Calculated properties

Task: estimate the HSE06 result for the (131) surface of Na2PdO3 (C2/m) (ending in O over Na2PdO, from the bulk band edges).
Answer: electron affinity 3.04 eV

Task: estimate the r2SCAN result for the (010) face of CuLaCaSe$_{2}$S (Cmcm) (Ca-terminated, with 2 Se beneath, from the bulk band edges).
Answer: electron affinity 2.57 eV

Task: estimate the r2SCAN+U result for the (0001) surface of NiMn(SeO4)2 (P-3m1) (ending in O over half a plane of Mn and Se, from the bulk band edges).
Answer: electron affinity 3.95 eV

Q: What does HSE06 give for the (110) face of SrNi$_{2}$FeP$_{3}$O$_{12}$ (Imma) (terminated by a half-occupied layer of Fe, with O beneath, from the bulk band edges)?
A: The electron affinity is 4.09 eV.

Q: What does HSE06 give for the (001) face of SnCrCuS$_{4}$ (Imma) (Cu-terminated, with Cr$_{2}$S$_{4}$ beneath, from the bulk band edges)?
A: The electron affinity is 4.70 eV.

Task: estimate the r2SCAN+U result for the (11$\bar{2}$0) face of MnSrF$_{6}$ (R$\bar{3}$m) (terminated by 2 F, with SrMnF$_{2}$ beneath, from the bulk band edges).
Answer: electron affinity 6.04 eV

Q: What does HSE06 give for the (100) surface of C4H5CdN2O4P (P21/c) (ending in H (out of CHN) over CN (out of CHN) and C2H2, from the bulk band edges)?
A: The electron affinity is 2.71 eV.

Q: What does r2SCAN+rVV10 give for the (011) face of SbAsO$_{4}$ (P2$_{1}$/m) (terminated by a half-occupied layer of O, with AsO, a half-occupied layer of O and Sb beneath, from the bulk band edges)?
A: The electron affinity is 4.93 eV.